Computed values

compound  symmetry  case  method  remark  result  experimental value
Mg6RhIn2  P-62m  -  PBEsol  -  V/N 20.5 Å^3/atom  -
ScZrSnC  No. 187  -  BEEF-vdW  -  ΔH_f -0.77 eV atom⁻¹  -
Zn2Hg2SeTe3  No. 156  -2.4% isotropic strain within the (10-10) plane  Stillinger-Weber (force field)  without LO-TO splitting  ω_max(Γ) 279 cm-1  -
Mg2SiGeN4  No. 7  -  optB88-vdW  -  m_e* 0.31 m₀  -
BaAu2Sn2  No. 11  -  PET-OMat-S (machine-learned potential)  -  ΔH_f -0.62 eV atom⁻¹  -
Ru2Ir3Ag  P4/mmm  -  HSE06  -  elastic stiffness c33 389.8 GPa; elastic stiffness c44 136.9 GPa; ν_H 0.261; speed of sound (longitudinal, polycrystalline) 5.362 km/s; polycrystalline shear wave velocity 3.052 km/s; elastic Debye temperature θ_D 416.4 K  -
Pt6SnSb  No. 225  -  TPSS  -  ΔH_f -0.30 eV atom⁻¹  -
YAu4Sn  P6/mmm  -  r²SCAN+SOC  -  V/N 20.6 Å^3/atom  -
Ir2Si  No. 225  -  HSE06  -  polycrystalline shear wave velocity 1.796 km/s; elastic Debye temperature θ_D 248.4 K  -
KLaPbF6  P3  -  PBEsol  -  hole effective mass (harmonic mean over directions) 2.523 m₀; G_H 24.75 GPa; aggregate Young's modulus Y (VRH) 64.88 GPa; elastic stiffness c11 90.99 GPa; elastic stiffness c12 48.35 GPa  -
InAlN2  No. 156  +0.5% isotropic strain within the (11-20) plane  evGW0@r²SCAN  -  calculated lowest direct bandgap 2.071 eV  Al0.5In0.5N (alloy, wurtzite, P63mc): optical gap 2.56 eV (film, sputtered on sapphire, degenerate n-type 10^20-10^21 cm-3, Burstein-Moss shifted)
NaLuSb2O6  No. 146  -  SevenNet-l3i5 (machine-learned potential)  -  G_H 34.60 GPa; aggregate Young's modulus Y (VRH) 85.20 GPa; elastic stiffness c11 162.5 GPa; elastic stiffness c12 68.07 GPa; elastic stiffness c13 22.10 GPa; elastic stiffness c33 43.88 GPa  -
In3GaP2Sb2  No. 8  P = 2 GPa  SG4  without LO-TO splitting  ω_max(Γ) 332 cm-1  -
NbMo2Si6  No. 21  (001) plane strained biaxially by +2%, remaining dimensions unchanged  HSE06  -  DOS within ~0.2 eV of E_F 0.229 states/eV per atom; strain energy per atom 16.07 meV/atom; mean in-plane stress (negative in compression) 9.018 GPa  -
Pb3Sn3S4Se2  P3m1  -1% uniaxial strain along [0001]  HSE06  -  calculated lowest direct bandgap 0.336 eV  -
SrSeF6  No. 12  -  r²SCAN  -  calculated band gap 4.93 eV  -
MgZn3Si4O12  No. 5  -  PBEsol  -  V/N 14.0 Å^3/atom  -
Mg2LuZn4  I4/mmm  -  r²SCAN  -  ρ_calc 6.493 g/cc; avg. NN distance r_NN 2.659 Å; unit-cell edge length a 6.735 Å; lattice parameter c 5.470 Å; mean Lu-site bond distance (CN = 20) 3.356 Å  -
Nb4TaMo3  P4/mmm  -  r²SCAN  -  ρ_calc 10.26 g/cc; avg. NN distance r_NN 2.786 Å; unit-cell edge length a 3.232 Å; lattice parameter c 13.02 Å; mean Ta-site bond distance (CN = 8) 2.864 Å  -
Ir2Au  I4/mmm  -  LDA  -  calculated band gap 0.00 eV  -
Ba2CuNiO4  C2/m  -3% biaxial strain in the (001) plane  SCAN0  -  maximum local spin moment 0.680 Bohr magnetons  -
In5Ga2P5As2  No. 160  +1.5% isotropic strain within the (0001) plane  HSE06  -  lowest ω_opt(Γ) (< 0 if imaginary) 32.10 cm-1  -
Ga2Al5As4Sb3  No. 160  -  LDA  -  ΔH_f -0.31 eV atom⁻¹  -
Zr2ZnGa  No. 123  cell parameters taken from Zr2ZnAl  PBEsol  -  resistivity–mean free path product in the basal plane 8.896 10⁻¹⁶ Ω m²; (ρλ)_c 23.22 10⁻¹⁶ Ω m²  -
WRu2In  No. 123  -  PBEsol  -  elastic stiffness c13 190.2 GPa; elastic stiffness c33 257.2 GPa; elastic stiffness c44 116.1 GPa; direction-averaged Drude plasma frequency 6.158 eV; in-plane Drude plasma frequency 6.236 eV; c-axis Drude plasma frequency 5.999 eV  -
Au2CrO2  P-3m1  -  MACE-MPA-0 (machine-learned potential)  without LO-TO splitting  ω_max(Γ) 523 cm-1  -
MgCu2SiS2Se2  No. 5  -  PBEsol  -  hole effective mass (harmonic mean over directions) 0.466 m₀; G_H 26.90 GPa; aggregate Young's modulus Y (VRH) 72.14 GPa; ν_H 0.341; speed of sound (longitudinal, polycrystalline) 5.151 km/s; polycrystalline shear wave velocity 2.530 km/s  -
YScO2S  No. 99  -  DSH  -  calculated lowest direct bandgap 5.308 eV  -
Ta2Nb3Bi  No. 38  -  SevenNet-l3i5 (machine-learned potential)  doubtful: it relaxed to a cell whose proportions differ from the given one's by over 8%  ΔH_f 0.19 eV atom⁻¹  -
NbVC  No. 122  -  HSE06  -  ΔH_f -0.52 eV atom⁻¹  -
Cs2Li2SSe  No. 99  -  PBEsol  -  elastic stiffness c13 14.95 GPa; elastic stiffness c33 27.88 GPa; elastic stiffness c44 12.96 GPa; ν_H 0.230; speed of sound (longitudinal, polycrystalline) 3.143 km/s; polycrystalline shear wave velocity 1.860 km/s  -
Ba2Zn2AsSbF2  No. 99  -  LDA  -  G_H 26.04 GPa; aggregate Young's modulus Y (VRH) 68.32 GPa; elastic stiffness c11 115.6 GPa; elastic stiffness c12 36.56 GPa; elastic stiffness c13 45.16 GPa; elastic stiffness c33 70.61 GPa  -